Computed values

r²SCAN+rVV10 gives the reaction O-H* + O-SiCl3* → (O)2SiCl2* + HCl (later ligand exchange; following O-H* + SiCl4 → O-SiCl3* + HCl; the grafted Si is bonded to one O of the surface) on α-cristobalite SiO2(101) with 4.9 single silanols per nm² (1.63 nm² cell) a Bader charge of the reacting O atom at the transition state of -1.57 e, a Bader charge of the reacting H atom at the transition state of 0.61 e, a Bader charge of the reacting Si atom at the transition state of 3.12 e and a Bader charge of the reacting Cl atom at the transition state of -0.65 e.